Computed values

We ran HSE06 on orthorhombic B2 Ca3 N4 in Pnnm and found that its calculated band gap with SOC is 3.57 eV.